Simulation summary

SrPb2I2Br4 in Pm / r2SCAN+rVV10 / hole mass (harmonic mean over directions): 2.292 m_e / shear modulus (Hill average): 6.69 GPa / Young's modulus (Hill average): 17.37 GPa / highest zone-centre vibration of the computed cell: 167.4 cm⁻¹ / energy of mixing from SrPb2Br6 and SrPb2I6 in the R-3m structure: 13.85 meV/atom / Poisson's ratio (Hill average): 0.298
AgAu$_2$Ca$_2$In$_3$Y in Cm / r2SCAN+SOC / density of states within about 0.4 eV of the Fermi level: 0.457 states/eV per atom
MnO$_6$Sc$_2$Ti in R3 / HSEsol / theoretical widest gap near the Fermi level: 3.503 eV / theoretical gap between filled and empty levels: 3.503 eV / largest spin moment on one atom: 4.278 μB
Ni4AuZn3 in Pmma, neutral Ni-on-Zn antisite (site 3 of 3), 32-atom cell, from the pure elements / PET-OMat-S (machine-learned potential) / defect formation energy: 0.72 eV